Computed values

We ran r2SCAN meta-GGA on La₃Ni₂Pd₂Si₄ (space group Immm) and found that its La 5d orbital occupancy per atom is 2.2, its barycentre of the filled part of the La 5d band referenced to the Fermi energy is -2.39 eV, its La 4f orbital occupancy per atom is 0.2, its barycentre of the filled part of the La 4f band referenced to the Fermi energy is -1.72 eV, its Ni 3d orbital occupancy per atom is 8.9 and its barycentre of the filled part of the Ni 3d band referenced to the Fermi energy is -1.84 eV.
When BaLa₃Mn₄O₁₀ (space group Cc) is calculated with r2SCAN+U, the Ba 5p orbital occupancy per atom is 5.9, the Ba 5p-band center vs. VBM (occupied states) is -12.44 eV, the La 5d orbital occupancy per atom is 1.2, the La 5d-band center vs. VBM (occupied states) is -4.37 eV, the La 4f orbital occupancy per atom is 0.2 and the La 4f-band center vs. VBM (occupied states) is -3.44 eV.
We ran r2SCAN meta-GGA on YMg₄Pt (space group Pmma) and found that its CIE L* is 85, its CIELAB red-green coordinate a* is 0.00, its CIELAB b* (+ yellow, − blue) is 4 and its C*ab is 4.
We ran r2SCAN+rVV10 on MgGaTe₃ (space group P2₁/m) and found that its real relative permittivity (n² − k²) at 633 nm is 4.2 and its imaginary permittivity ε″ at 633 nm is 1.4.
When Mn₂NiSn₃ (space group Cmmm) is calculated with r2SCAN meta-GGA, the mean net atomic charge of Mn from Bader analysis is 0.34 e, the mean net atomic charge of Ni from Bader analysis is -0.43 e and the mean net atomic charge of Sn from Bader analysis is -0.09 e.
When C8H18N2NiO6 (space group P21) is calculated with r2SCAN+rVV10 shifted to the HSE06 gap, the long-wavelength refractive index is 1.58, the electronic dielectric constant is 2.50, the 589 nm refractive index is 1.59, the long-wavelength birefringence is 0.031, the 589 nm birefringence is 0.033 and the Abbe coefficient is 77.
We ran r2SCAN meta-GGA on Cu₃Ti₈S₁₆ (space group C2/m) and found that its formation enthalpy is -1.4 eV atom⁻¹.
When CdVO3F (space group P21/m) is calculated with r2SCAN meta-GGA, the E_hull is 22 meV per atom, the atomisation energy per atom is 4.85 eV atom⁻¹ and the ρ_calc is 5.14 g/cc.
We ran r2SCAN+U on KBaPuBr₆ (space group P4₂nm) and found that its Pu 5f-band center vs. VBM (occupied states) is -0.52 eV, its Br 4p orbital occupancy per atom is 5.6 and its Br 4p-band center vs. VBM (occupied states) is -1.79 eV.
When sodium tetrachloroberyllate (Na₂BeCl₄) (space group Pnma) is calculated with HSE06 hybrid DFT, the calculated VBM–CBM gap is 7.0 eV.
When CaFeF₆ (space group P1̄) is calculated with r2SCAN+U shifted to the HSE06 gap, the calculated optical absorption onset relative to Eg is 0.10 eV, the energy at which direct absorption first reaches 10 per micrometre is 3.79 eV, the α_direct at λ = 589 nm is 0.00 per μm and the ideal PCE at 0.5 μm absorber thickness (direct transitions only) is 7.0 %.
When YNi₂Al₃ (space group Cmcm) is calculated with r2SCAN meta-GGA, the volume-normalized absorption cross section of a small nanosphere in water (400–700 nm) is 15 μm²/μm³ and the volume-normalized absorption cross section of a small nanosphere in water (700–1350 nm) is 6.4 μm²/μm³.
When Ca₄AsS₂Cl (space group I4/mmm) is calculated with r2SCAN meta-GGA, the cell volume per atom is 24 Å3/atom.
We ran r2SCAN meta-GGA on LaMg2Au4Zn (space group R-3m) and found that its hyperbolic window width is 0.00 eV and its mean imaginary part of the interband dielectric function from 800 to 2500 nm is 39.
When LaAuAl2 (space group Cmcm) is calculated with r2SCAN meta-GGA (remark: metallic, and in good metals electrons carry most of the heat), the bulk-to-shear modulus ratio is 1.93, the speed of longitudinal sound waves is 4.44 km s⁻¹, the shear wave velocity is 2.46 km s⁻¹, the vm is 2.74 km s⁻¹, the θD is 295 K and the theoretical minimum κL is 0.68 W m⁻¹ K⁻¹.
We ran r2SCAN+rVV10 on Ag₂InBr₈ (space group C2/m) and found that its cell volume per atom is 32 Å3/atom.
When CaPd₄Ga₂Al (space group R3̄m) is calculated with r2SCAN meta-GGA, the real relative permittivity (n² − k²) at 633 nm is -8.5 and the imaginary permittivity ε″ at 633 nm is 10.
We ran r2SCAN+U shifted to the HSE06 gap on Pb2CoTeO6 (space group R-3) and found that its energy at which direct absorption first reaches 1 per micrometre is 4.06 eV, its calculated optical absorption onset relative to Eg is 0.70 eV, its energy at which direct absorption first reaches 10 per micrometre is 4.37 eV, its α_direct at λ = 589 nm is 0.00 per μm and its ideal PCE at 0.5 μm absorber thickness (direct transitions only) is 0.1 %.
We ran r2SCAN+U on Nb₂WO₆ (space group P4₂/mnm) and found that its elastic constant C11 is 309 GPa, its elastic constant C12 is 237 GPa, its elastic constant C13 is 196 GPa, its elastic constant C33 is 312 GPa, its elastic constant C44 is 89.8 GPa and its elastic constant C66 is 236 GPa.
When La₅YAl₆ (space group Immm) is calculated with r2SCAN meta-GGA, the ρ × λ (worst axis) is 41.7 ×10⁻¹⁶ Ω m².
We ran r2SCAN+rVV10 on RbK₂MgBr₅ (space group Immm) and found that its density of states effective mass for electrons is 0.37 m0, its conduction-band effective DOS at 300 K is 5.6e+18 cm⁻³, its energy separation to the next conduction band is 1.30 eV, its mh is 1.7 m0, its m*_DOS,h is 6.7 m0 and its effective density of states in the valence band at 300 K is 4.3e+20 cm⁻³.
We ran r2SCAN+rVV10 on Sr₃Ag₂Br₈ (space group C2/m) and found that its E_hull is 65 meV per atom, its atomisation energy per atom is 3.60 eV atom⁻¹ and its ρ_calc is 4.29 g/cc.
When Ba₂InO₄ (space group I4/mmm) is calculated with r2SCAN meta-GGA, the elastic constant C11 is 170 GPa, the elastic constant C12 is 50.8 GPa, the elastic constant C13 is 62.3 GPa, the elastic constant C33 is 177 GPa, the elastic constant C44 is 31.5 GPa and the elastic constant C66 is 43.9 GPa.
We ran r2SCAN meta-GGA on Mn₃Am₂Sb₄S₁₂ (space group C2/m) and found that its cell volume per atom is 22 Å3/atom.